According to r2SCAN + transition-state theory, a V_O filled by one H in amorphous In-Sn-O, In:Sn = 5:1 (site-averaged value) (remark: a learned potential made the glass; not checked against measurements; in r2SCAN it would probably ionise first at most sites) has a log10 rate constant (s⁻¹) at 100 °C for M–H → M′–H transfer over the lowest barrier, q = +1 of -10.0, a log10 rate constant (s⁻¹) at 250 °C for M–H → M′–H transfer over the lowest barrier, q = +1 of -3.3 and a log10 rate constant (s⁻¹) at 400 °C for M–H → M′–H transfer over the lowest barrier, q = +1 of 0.3.
According to HISS + transition-state theory with r2SCAN prefactors, a V_O filled by one H in amorphous In-Si-O, In:Si = 5:1 (site-averaged value) (remark: a learned potential made the glass; not checked against measurements; in r2SCAN it would probably ionise first at some sites) has a log10 rate constant (s⁻¹) at 100 °C for M–H → M′–H transfer over the lowest barrier, q = +1 of -6.2, a log10 rate constant (s⁻¹) at 250 °C for M–H → M′–H transfer over the lowest barrier, q = +1 of -0.6 and a log10 rate constant (s⁻¹) at 400 °C for M–H → M′–H transfer over the lowest barrier, q = +1 of 2.5.
At the HSE06 (relaxed in HSE06) + transition-state theory with r2SCAN prefactors level, interstitial Cl in amorphous InGaZnO4 of low density (5.53 g/cm³) (mean over sites) (remark: a learned potential made the glass; not checked against measurements; a lower hop is often missed; one hop doesn't show how mobile it is) shows a log10 of the lowest-barrier hop rate per second, charge -1, Cl moving to another site, at 100 °C of -0.2, a log10 of the lowest-barrier hop rate per second, charge -1, Cl moving to another site, at 250 °C of 3.7 and a log10 of the lowest-barrier hop rate per second, charge -1, Cl moving to another site, at 400 °C of 5.8.
At the DD-PBE0 + transition-state theory with r2SCAN prefactors level, vacant O site in amorphous In–Ga–Zn oxide (In:Ga:Zn = 1:2:1) (site-averaged value) (remark: a learned potential made the glass; not checked against measurements) shows a log10 of the vacancy hop rate (s⁻¹), lowest-barrier hop, charge state +2, 100 °C of 4.5.
According to HSE06 (relaxed in HSE06) + transition-state theory with r2SCAN prefactors, interstitial Cl in amorphous In-Ga-Zn oxide (In:Ga:Zn = 1:3:6) (mean over sites) (remark: a learned potential made the glass; not checked against measurements; a lower hop is often missed; one hop doesn't show how mobile it is) has a log10 of the lowest-barrier hop rate per second, charge -1, Cl moving to another site, at 100 °C of -5.4, a log10 of the lowest-barrier hop rate per second, charge -1, Cl moving to another site, at 250 °C of -0.2 and a log10 of the lowest-barrier hop rate per second, charge -1, Cl moving to another site, at 400 °C of 2.7.
According to DD-PBE0 + transition-state theory with r2SCAN prefactors, oxygen interstitial (O_i) in amorphous In-Zn oxide with In:Zn = 1:5 (site-averaged value) (remark: a learned potential made the glass; not checked against measurements; it may sooner change its charge at most sites; a lower hop is often missed) has a log₁₀(k/s⁻¹) for lowest-barrier transfer of the O–O bond to a new O pair, q = 0, 100 °C of -5.7, a log₁₀(k/s⁻¹) for lowest-barrier transfer of the O–O bond to a new O pair, q = 0, 250 °C of -0.3 and a log₁₀(k/s⁻¹) for lowest-barrier transfer of the O–O bond to a new O pair, q = 0, 400 °C of 2.7.
According to HISS + transition-state theory with r2SCAN prefactors, an interstitial H2 molecule in amorphous In-Ga-Zn oxide (In:Ga:Zn = 5:1:3) (mean over sites beside voids) (remark: a learned potential made the glass; not checked against measurements) has a decimal logarithm of the lowest-barrier H2 hopping rate per second at 100 °C, charge 0 of -2.7, a decimal logarithm of the lowest-barrier H2 hopping rate per second at 250 °C, charge 0 of 1.6 and a decimal logarithm of the lowest-barrier H2 hopping rate per second at 400 °C, charge 0 of 4.0.
At the r2SCAN + transition-state theory level, interstitial O in amorphous In-Ga-Zn oxide (In:Ga:Zn = 2:1:3) (mean over sites) (remark: a learned potential made the glass; not checked against measurements; it may sooner change its charge at most sites; a lower hop is often missed) shows a log₁₀(k/s⁻¹) for lowest-barrier transfer of the O–O bond to a new O pair, q = 0, 100 °C of -1.0, a log₁₀(k/s⁻¹) for lowest-barrier transfer of the O–O bond to a new O pair, q = 0, 250 °C of 3.1 and a log₁₀(k/s⁻¹) for lowest-barrier transfer of the O–O bond to a new O pair, q = 0, 400 °C of 5.4.